Compound; Symmetry; Theory; Remark; Result
In6Te3Se2S; No. 1; HSE06+D3(BJ); doubtful: it relaxed to a cell whose proportions differ from the given one's by over 8%; energy of formation -0.49 eV/atom
ZrIrCuIn; F-43m; BEEF-vdW; -; calculated band gap 0.00 eV